At the r²SCAN+SOC level, the (010) surface of BaZn2Al5 (Immm) (11.0 Å film) (remark: doubtful) shows a density of states within about 0.2 eV of the Fermi level of 0.349 states/eV per atom.
According to HSE06, the (0001) surface of Pt7Pd2 (P-31m) (6.8 Å film) has a density of states within about 0.2 eV of the Fermi level of 1.031 states/eV per atom.
According to r2SCAN, the (110) facet of tetragonal Ti₃RhZn₂ intermetallic (P4mm) (4.4 Å film) has a density of states within about 0.2 eV of the Fermi level of 1.113 states/eV per atom.
At the MS-B86bl level, hexagonal CoPt₅ intermetallic (P-62m) shows a density of states within about 0.2 eV of the Fermi level of 1.393 states/eV per atom, a spin polarisation near the Fermi level of -47.45 % and a largest spin moment on one atom of 2.296 μB.